At the DFT (r2SCAN) level, orthorhombic Zn2Au5Ag (Pbam, no. 55) shows a product of resistivity and electron mean free path along the least favourable axis of 11.4 ×10⁻¹⁶ Ω m². According to DFT (r2SCAN), tetragonal CuEuTeF (P4/nmm, no. 129) has a VB1–VB2 splitting in the spin channel of the VBM of 0.00 eV and a magnitude of the VBM offset between spin channels of 0.88 eV. According to r2SCAN+rVV10, orthorhombic TiBa3As3 (Cmce, no. 64) has a Ba 5d projected DOS at the Fermi level (states/eV per Ba atom) of 0.46, a Ti 3d projected DOS at the Fermi level (states/eV per Ti atom) of 0.87, an As 4s projected DOS at the Fermi level (states/eV per As atom) of 0.005 and an As 4p projected DOS at the Fermi level (states/eV per As atom) of 0.062. At the DFT (r2SCAN) level, monoclinic Y6GeSi2S3 (C2/m, no. 12) shows a C11 of 166 GPa, a C12 of 33.6 GPa, a C13 of 26.1 GPa, a C22 of 126 GPa, a C23 of 62.0 GPa and a C33 of 137 GPa. According to hybrid DFT (HSE06), monoclinic Np2CuLi3Se6 (C2/m, no. 12) has a computed band gap Eg of 1.54 eV. According to r2SCAN+rVV10, C12H18N2O2 (C2/c) has a conduction-band density-of-states effective mass of 10 m₀, an effective density of states in the conduction band at 300 K of 8.5e+20 cm⁻³, an energy distance from the lowest conduction band to the next of 0.00 eV, a hole eff. mass of 9.2 m₀, a hole DOS effective mass of 13 m₀ and an effective density of states in the valence band at 300 K of 1.2e+21 cm⁻³. At the r2SCAN+rVV10 level, triclinic C24H40O6 (P-1, no. 2) shows a CBM effective mass of 6.60 m₀. At the r2SCAN shifted to the HSE06 gap level, tetragonal Ga2Ba4NaB8O18Br3 (P4_2nm, no. 102) shows a n(0) of 1.72, a high-frequency dielectric constant ε∞ of 2.96, a n(589 nm) of 1.74, an optical birefringence (λ → ∞) of 0.015, a Δn at 589 nm of 0.016 and a V-number of 52. At the DFT (r2SCAN) level, orthorhombic BeCdS2 (Pmc2_1, no. 26) shows a shear modulus G of 32.1 GPa, a Young's modulus of elasticity of 84.3 GPa, a Poisson's coefficient ν of 0.31, a crystal density of 4.00 g/cc, a bulk modulus of 73.9 GPa and a universal elastic anisotropy index of 0.31. According to DFT (r2SCAN), orthorhombic Ga5Zn6Mg3 (Pmmn, no. 59) has a product of resistivity and electron mean free path along the least favourable axis of 24.3 ×10⁻¹⁶ Ω m². At the DFT (r2SCAN) level, triclinic PtNi7Co4 (P-1, no. 2) shows an unsigned on-site spin magnetic moment (Co, w/ SOC) of 2.03 μB, an unsigned on-site spin magnetic moment (Ni, w/ SOC) of 0.78 μB, an unsigned on-site spin magnetic moment (Pt, w/ SOC) of 0.34 μB and a total spin moment (SOC included) of 12.88 μB per formula unit. At the DFT (r2SCAN) level, orthorhombic Al6Fe6Y (Immm, no. 71) shows a mean Bader charge on yttrium atoms of 1.57 e, a mean Bader charge on iron atoms of -1.12 e and a mean Bader charge on aluminum atoms of 0.86 e.